Task: estimate the DFT-r2SCAN result for chalcopyrite ZnSiP2 [I-42d].
Answer: ρ 3.41 g cm⁻³, energy relative to competing phases -156 meV per atom and E$_{coh}$ per atom 3.63 eV per atom
In the lab, ZnSiP2 (I-42d) shows a density of 3.39 g/cm³ (X-ray).